Calculated properties

| compound | space group | theory | remark | alloy formation enthalpy from the P4/mmm parent compounds Cs₂SnGeBr₆ and Cs₂SnGeCl₆ [meV/atom] |
|---|---|---|---|---|
| Cs₂SnGeBrCl₅ | Pmmm | PBE+D3 | doubtful: the cell and its end members may not have kept one structure | -2.101 |